Calculated properties

formula, space group, case, theory, remark, ΔE_sub [eV]
AgLaOSe, No. 129, "calcium-for-silver substitution (Ca_Ag), 1 in 8", HSE, doubtful: it includes the strain energy of another functional's geometry, -0.8
RuMnNbTi, No. 99, "vanadium-for-manganese substitution, 1 in 8", BEEF-vdW, doubtful: it includes the strain energy of another functional's geometry, 0.5
Sn12SrNa10, No. 217, "lead-for-tin substitution (Pb_Sn), 1 in 24", HSE, -, 0.1
AlFeMnMo, No. 99, "vanadium-for-manganese substitution, 1 in 8", MACE-MPA-0 (machine-learned potential), -, 0.3
AuAg15In4, P4/mmm, "Si substituting for In (site 2 of 2), 1 in 8", DFT-LDA, doubtful: it includes the strain energy of another functional's geometry, 0.8
Al4Pt3Rh, No. 146, "zinc-for-platinum substitution (Zn_Pt), 1 in 12", GGA-PBEsol, -, 1.2
IrFeCaP2, No. 119, "sulfur-for-phosphorus substitution (S_P), 1 in 10", r2SCAN+SOC, "doubtful: the cells may differ in a second way, such as a distortion that only some of them made, so their differences needn't come from the stated change", 0.7
epsilon-FeSi-type NiSi, -, "bismuth-for-silicon substitution (Bi_Si), 1 in 16", SG4, -, 3.4
WZr3HfC5, No. 160, "niobium-for-hafnium substitution (Nb_Hf), 1 in 4", PET-OMAD-S (machine-learned potential), "doubtful: the cells may differ in a second way, such as a distortion that only some of them made, so their differences needn't come from the stated change", 0.7
SnTl2MgTe4, No. 121, "gallium-for-tin substitution (Ga_Sn), 1 in 4", r2SCAN-L, doubtful: it includes the strain energy of another functional's geometry, 0.3
stannite SnZnCu2S4, -, "cadmium-for-copper substitution (Cd_Cu), 1 in 10", MS-PBEl, doubtful: it includes the strain energy of another functional's geometry, 0.2
Cu4PdYb, No. 216, "platinum-for-copper substitution (Pt_Cu), 1 in 16", HSE, -, -1.1
Hf2GeSb, No. 160, "lead-for-antimony substitution (Pb_Sb), 1 in 13", r²SCAN, -, 1.6
GaRu2V, No. 225, "iron-for-ruthenium substitution (Fe_Ru), 1 in 16", r2SCAN+rVV10, -, 1.0
InTi2N MAX phase, -, "sodium-for-indium substitution (Na_In), 1 in 8", rev-vdW-DF2, doubtful: it includes the strain energy of another functional's geometry, 1.6
Ca2AgAl7, P-4m2, "Cu substituting for Ag, 1 in 4", MACE-MPA-0 (machine-learned potential), -, 0.0